DFT results

Calculations on the reaction Ir(MeCp)(cod)* → Ir(MeCp)* + cod* on Ir(111) precovered with 7.4 O per nm² (1.61 nm² cell, cod: 1,5-cyclooctadiene) with harmonic transition-state theory on optB88-vdW//rev-vdW-DF2 (remark: the same calculation in rev-vdW-DF2 missed its lab check on clean surfaces' barriers; includes a transfer of charge that depends on the cell, and is probably overstated; DFT didn't follow the whole path; may be too fast, as any rise to the separated fragments isn't counted) yield a 200 °C forward rate constant, log10(k/s⁻¹) of -4.5, a 300 °C forward rate constant, log10(k/s⁻¹) of -1.3 and a 400 °C forward rate constant, log10(k/s⁻¹) of 1.0.
Calculations on the reaction Ru(C6H6)(chd)* → Ru(cyclo[CCHCHCHCHCH])(chd)* + H* on Ru(10-15) precovered with 1.2 chd per nm² (1.69 nm² cell, chd: 1,3-cyclohexadiene) with harmonic transition-state theory on rev-vdW-DF2 (remark: this method missed its lab check on clean surfaces' barriers; an adsorbate's ring lies on the surface, and has nearly left its metal; may be too fast, as any rise to the separated fragments isn't counted) yield a 200 °C forward rate constant, log10(k/s⁻¹) of 7.5, a 300 °C forward rate constant, log10(k/s⁻¹) of 8.5 and a 400 °C forward rate constant, log10(k/s⁻¹) of 9.2.
Calculations on the reaction RhF6* + B* → RhF5* + BF* on Rh(111) precovered with 23.8 B per nm² (slab area 1.01 × 10⁻¹⁴ cm² per cell) with harmonic transition-state theory on RPBE//rev-vdW-DF2 (remark: the surface itself rearranges; the layer rearranges into a lower form than its reference; an adsorbed state may be short-lived; the layer has a lower arrangement that the search missed; the barrier may be too high, as the path starts above the reactants' lowest state; only an estimate, as no saddle converged; may be too fast, as any rise to the separated fragments isn't counted; further bonds break past the saddle) yield a base-10 logarithm of the per-site forward rate constant in s⁻¹ at 200 °C and unit coverages of -8.9, a base-10 logarithm of the per-site forward rate constant in s⁻¹ at 300 °C and unit coverages of -5.0 and a base-10 logarithm of the per-site forward rate constant in s⁻¹ at 400 °C and unit coverages of -2.3.
With harmonic transition-state theory on optB88-vdW//rev-vdW-DF2, we obtain for the reaction Mo(CH2CHCH2)Cp(CO)2* → Mo(cyclo[CCHCHCHCH])(CH2CHCH2)(CO)2* + H* on Mo(321) (remark: the same calculation in rev-vdW-DF2 missed its lab check on barriers; an adsorbate's ring lies on the surface, and has nearly left its metal) a 200 °C forward rate constant, log10(k/s⁻¹) of 3.9, a 300 °C forward rate constant, log10(k/s⁻¹) of 5.5, a 400 °C forward rate constant, log10(k/s⁻¹) of 6.6 and a common logarithm of the rate constant of the back reaction in s⁻¹ per site, at 300 °C and unit coverages of -3.6.